{"formula": "InAlO3", "sg": "Pm-3m", "xc": "RPBE", "mean density of states in a window of roughly ±0.2 eV centred on EF [states/eV per atom]": 0.268}
{"formula": "CrWB8", "sg": "No. 12", "case": "ε_biax = -1.5% in the (100) plane", "xc": "LDA", "mean density of states in a window of roughly ±0.2 eV centred on EF [states/eV per atom]": 0.108}
{"formula": "ordered Hf0.25Zr0.75N", "sg": "No. 65", "xc": "MS2", "mean density of states in a window of roughly ±0.2 eV centred on EF [states/eV per atom]": 0.331}
{"formula": "WC", "sg": "No. 186", "case": "+3.6% biaxial strain parallel to (0001), zero out-of-plane strain", "xc": "LDA", "mean density of states in a window of roughly ±0.2 eV centred on EF [states/eV per atom]": 0.479, "E_strained − E_unstrained [meV atom⁻¹]": 65.51, "mean biaxial stress (tension positive) [GPa]": 23.92}
{"formula": "NiCoGeSi", "sg": "No. 31", "xc": "LDA", "mean density of states in a window of roughly ±0.2 eV centred on EF [states/eV per atom]": 0.352}
{"formula": "ordered SrPd2AsSb0.5P0.5", "sg": "No. 99", "case": "ε_biax = +2.4% in the (100) plane", "xc": "GGA-PBEsol", "mean density of states in a window of roughly ±0.2 eV centred on EF [states/eV per atom]": 0.460, "E_strained − E_unstrained [meV atom⁻¹]": 11.01, "mean biaxial stress (tension positive) [GPa]": 3.482}
{"formula": "Mo2PS2", "sg": "No. 166", "case": "1.5 GPa", "xc": "PBE+D3(BJ)", "mean density of states in a window of roughly ±0.2 eV centred on EF [states/eV per atom]": 0.652}
{"formula": "SiIrGe", "sg": "No. 194", "xc": "GGA-PBEsol", "mean density of states in a window of roughly ±0.2 eV centred on EF [states/eV per atom]": 0.756}
{"formula": "TaNb3CN3", "sg": "No. 25", "xc": "rSCAN", "mean density of states in a window of roughly ±0.2 eV centred on EF [states/eV per atom]": 0.459}
{"formula": "eta-Hf3N2", "sg": "R-3m", "case": "-1% biaxial strain in the (0001) plane", "xc": "GGA-PBEsol", "mean density of states in a window of roughly ±0.2 eV centred on EF [states/eV per atom]": 0.352, "E_strained − E_unstrained [meV atom⁻¹]": 3.895, "mean biaxial stress (tension positive) [GPa]": -4.584}
{"formula": "Pd4MnMgLi2", "sg": "No. 166", "xc": "GGA-PBEsol", "mean density of states in a window of roughly ±0.2 eV centred on EF [states/eV per atom]": 0.250, "spin polarisation in the vicinity of the Fermi level [%]": -4.02, "maximum local spin moment [Bohr magnetons]": 3.827}
{"formula": "VSi", "sg": "No. 65", "xc": "LDA+SOC", "mean density of states in a window of roughly ±0.2 eV centred on EF [states/eV per atom]": 0.743}
{"formula": "MoTi6Sc", "sg": "No. 187", "xc": "LDA", "mean density of states in a window of roughly ±0.2 eV centred on EF [states/eV per atom]": 1.320}
{"formula": "SnSi2", "sg": "P-3m1", "xc": "LDA", "mean density of states in a window of roughly ±0.2 eV centred on EF [states/eV per atom]": 0.313}
{"formula": "Ge2BiGaS5", "sg": "No. 156", "xc": "r²SCAN+rVV10", "mean density of states in a window of roughly ±0.2 eV centred on EF [states/eV per atom]": 0.182}
{"formula": "VMnSb2Br2", "sg": "No. 6", "xc": "MS2", "remark": "doubtful", "mean density of states in a window of roughly ±0.2 eV centred on EF [states/eV per atom]": 0.541, "spin polarisation in the vicinity of the Fermi level [%]": 20.98}